{"compound": "Ge(111), with one H on each top Ge atom", "system": "etch step (*Ge)SiH2Cl + HF(g) + H2O(g) → *GeH + H2O(g) + SiH2ClF(g) (HF breaking the last Si-Ge back bond, with H2O as the proton's relay), 1.25 nm² cell", "method": "rev-vdW-DF2//r2SCAN+rVV10", "remark": "r2SCAN+rVV10 missed its lab check on barriers", "activation barrier (from the adsorbed state) [eV]": 0.81, "transition-state energy (relative to the separated reactants) [eV]": 0.06, "reverse barrier (from the adsorbed products) [eV]": 1.29}
{"compound": "α-cristobalite SiO₂(101) slab with 4.9 single Si–OH groups per square nanometer of surface", "system": "reaction Ga-O-H* + Ti(OMe)4 → Ga-O-Ti(OMe)3* + MeOH (next cycle's ligand exchange; following O-H* + GaMe3 → O-GaMe2* + CH4 and then O-GaMe2* + H2O → O-GaMe(OH)* + CH4 and then O-GaMe(OH)* + H2O → O-Ga(OH)2* + CH4; the grafted Ga is bonded to one O and one OH of the surface), 1.63 nm² supercell", "method": "HSE06-D3(BJ)//r2SCAN+rVV10 with a ωB97M-V cluster correction", "remark": "r2SCAN+rVV10 missed its lab check on barriers; other bonds change too; the reference surface relaxed to a lower form; the starting fragment isn't quite the equation's", "activation barrier (from the adsorbed state) [eV]": 0.47, "overall barrier (largest rise from any state to a later one, desorption included) [eV]": 1.44}
{"compound": "otherwise hydrogen-terminated Si(001)-2×1 surface", "system": "reaction Si(SiH3)4(g) → Si(SiH3)3* + SiH3* (dissociative adsorption) at the two atoms of one dimer (bare Si and bare Si), 2.36 nm² supercell", "method": "HSE06-D3(BJ)//r2SCAN+rVV10", "remark": "r2SCAN+rVV10 missed its lab check on barriers", "activation barrier (from the adsorbed state) [eV]": 0.47, "transition-state energy (relative to the separated reactants) [eV]": -0.42, "reverse barrier [eV]": 2.83, "overall barrier (largest rise from any state to a later one) [eV]": 0.47}